Calculated properties

VWPt2 [Pmm2, no. 25] by r²SCAN → G 148.1 GPa, modulus of elasticity 380 GPa
Ra2SiS4 [Pnma, no. 62] by r2SCANh → V/N 27.9 Å³/atom
LiMgRhCl6 [R3, no. 146], element: Li by PBEsol+U+V (each end's U and V by linear response) → average voltage for full Li extraction (PBEsol+U+V) 4.50 V
CaSn(BO3)2 [R-3c] by r²SCAN → clamped-ion permittivity ε∞ computed with the r2SCAN functional 3.07
ordered Ba0.5Sr0.5BiO3 [R3, no. 146] by HSE06 → heat of formation -1.77 eV atom⁻¹
HfTi2N3Cl3 [P2/c], temperature: 300 by r2SCAN+rVV10 → lattice thermal conductivity along the most conductive direction at room temperature (BTE, r2SCAN) 10.68 W/mK, r2SCAN-BTE orientationally averaged lattice thermal conductivity at room temperature in the isotopically pure limit 6.69 W/mK, τ_4ph⁻¹/τ_tot⁻¹ for heat-carrying modes (r2SCAN-BTE, T = 300 K) 10 %, phonon mean free path at 50% cumulative lattice thermal conductivity at room temperature (BTE, r2SCAN) 67.8 nm
Lu2RhAl2 [Immm, no. 71] by GGA-PBE → V/N 20.4 Å³/atom
KGdPt4 [F-43m] by r²SCAN → mass density 14.20 g/cc, E_compound − E_competing phases -9 meV per atom, cohesive energy 5.34 eV atom⁻¹, N(EF) 0.67 per eV per atom
Sr2CdZn3 [Imm2] by r²SCAN → mass density 5.03 g/cc, E_compound − E_competing phases 21 meV per atom, cohesive energy 1.77 eV atom⁻¹, N(EF) 0.70 per eV per atom
LiRuSe2 [Cm, no. 8] by r²SCAN → V/N 19.6 Å³/atom
Co3Ni3Pt2 [R-3m, no. 166] by r²SCAN → magnetic-moment-induced volume change ΔV/V 3.75 %, magnetic deformation ΣM 0.74 %
RbI7 [R3m, no. 160], ISPIN = 1 by r²SCAN → mass density 2.59 g/cc, cohesive energy 1.54 eV atom⁻¹
LiFeO2 [P4_12_12, no. 92] by r2SCAN+U → mass density 3.42 g/cc, E_compound − E_competing phases 26 meV per atom [experimental value: LiFeO2 (cubic, Fm-3m): density = 4.368 g/cm³ (single crystal)]
Th(PO2F2)(PO4) [P2_1/c, no. 14] by r2SCAN+rVV10 → net magnetization 0.00 μB per atom
Ba2PbI3F3 [P4/nmm, no. 129] by r2SCAN+rVV10 → calculated VBM–CBM gap 2.46 eV
Mn2Fe7Pt3Si8 [P4/mmm, no. 123] by GGA-PBE → mass density 9.12 g/cc, E_compound − E_competing phases 73 meV per atom, cohesive energy 5.21 eV atom⁻¹, N(EF) 0.20 per eV per atom
BaAlH5 [Pna2_1, no. 33] by an optimally tuned hybrid with spin-orbit coupling → calculated VBM–CBM gap 4.65 eV
Cs2RbInCl6 [R3] by HSE06 → calculated minimum direct band gap 5.48 eV
MnWO3F3 [P1, no. 1] by PET-OMat, quasi-harmonic to first order (on a structure that the potential relaxed and DFT didn't) → direction-averaged linear CTE at room temperature (MLIP) 14.7 ×10⁻⁶ K⁻¹, average coefficient of linear thermal expansion between 300 and 1000 K from a machine-learned interatomic potential 16.0 ×10⁻⁶ K⁻¹, MLIP-predicted mode-averaged Gruneisen parameter at room temperature 0.57
(SOCl2)2(Cl2) [P2_1/c, no. 14] by r2SCAN+D4 → heat of formation -0.57 eV atom⁻¹
Ta3V2Si3 [P6_3/mcm, no. 193] by GGA-PBE → calculated VBM–CBM gap 0.00 eV
LaO(O3) [Pcca, no. 54] by HSE06 → calculated minimum direct band gap 2.80 eV
La2TiVO6 [R-3, no. 148] by r²SCAN → mass density 6.43 g/cc, E_compound − E_competing phases 7 meV per atom, cohesive energy 6.87 eV atom⁻¹
Li3Zn4Fe3O10 [Pm] by r2SCAN+U → V/N 11.3 Å³/atom